r²SCAN+D3(BJ) predicts that C₂H₁₂In₂N₂ [P2₁/c] (remark: doubtful) has a lattice parameter c of 11.68 Å and a conventional unit cell angle β of 114.9 degrees.
DD-r²SCANH predicts that Al2 N4 Sn1 Zn1 [Cm] has a calculated Eg of 3.18 eV.
rev-vdW-DF2 predicts that Ge4 S1 Se2 Te1 [Pm] (shear strain of +1.5% between the [010] and [100] directions) has a mean nearest-neighbour distance of 2.555 Å, a shortest center-to-vertex distance in the S coordination polyhedron of 2.421 Å and a distance from sulfur to the furthest atom in its first coordination sphere of 2.532 Å.
r2SCAN predicts that Ga1 In6 P6 Sb1 [R3m] has a cell length a of 4.191 Å, a lattice parameter c of 72.31 Å, a ρ_calc of 4.829 g/cc and a mean nearest-neighbour distance of 2.553 Å.
GFN1-xTB (tight binding) gives 1T-NbS2 [P-3m1] a volume per atom of 15.3 Å³/atom.
PBEsol predicts that C1 N4 Si2 [Aea2] (-0.5% axial strain in the [010] direction) (remark: doubtful) has a hole effective mass (harmonic mean over directions) of 1.892 m_e.
HSE06 gives Cu5 Ga1 Zn4 [P4/mmm] (remark: doubtful: it includes the strain energy of another functional's geometry) a heat of formation of -0.11 eV per atom.
OFR2 gives Au2 Co2 O6 Te1 [C2/m] (under biaxial strain of +4.5% in the (010) plane, other dimensions fixed) a D(E) averaged from about 0.4 eV below to about 0.4 eV above EF of 0.142 states/eV per atom, a degree of spin polarisation around EF of -40.43 % and a maximum local spin moment of 2.609 μB.
PBEsol gives Ce1 Li3 Sb2 [P-3m1] (shear strain of +3.6% between the [11-20] and [1-100] directions) a reflectivity at 589 nm of 44.28 %, a refractive index at 589 nm of 3.550, an extinction coefficient k at 589 nm of 2.187, a refractive index at 193 nm of 0.908 and an extinction coefficient k at 193 nm of 2.253.
PET-OMAD-S+D3(BJ) (machine-learned potential) predicts that Ga1 In1 Li2 Se2 Te2 [Aem2] has a heat of formation of -0.63 eV per atom.
r2SCAN gives Al4 As4 S1 Zn1 [R3m] (-3.6% (0001) biaxial strain) a hole effective mass (harmonic mean over directions) of 0.349 m_e, a strain energy of 32.19 meV atom⁻¹ and an average in-plane stress (σxx + σyy)/2 (tensile > 0) of -6.748 GPa.
PET-OMat-S (machine-learned potential) gives Mo4 N4 Zr1 [I4/m] a volume per atom of 11.2 Å³/atom.